r2SCAN gives the (001) surface of Ag₃Te₂ (P4/nmm, tetragonal) a work function of 5.34 eV. PBE predicts that the (001) surface of Au₄BaCa₃ (P4/mmm, tetragonal) has a work function of 2.22 eV. PBE predicts that the (010) surface of CuZnTe2 (Pmc21) has a work function of 5.51 eV. r2SCAN+rVV10 gives the (211) surface of AcIn₃ (Pm3̄m, cubic) a work function of 3.51 eV. r2SCAN gives the (100) surface of IrSi₃Th (I4mm, tetragonal) a work function of 4.03 eV. r2SCAN gives the (001) surface of B₂Ir₃Y (C2/m, monoclinic) a work function of 2.23 eV. PBE gives the (110) surface of Ca₂PdPt (Fm3̄m, cubic) a work function of 3.18 eV. PBE gives the (112) surface of TaNi2 (I4/mmm) (no spin) a work function of 3.85 eV.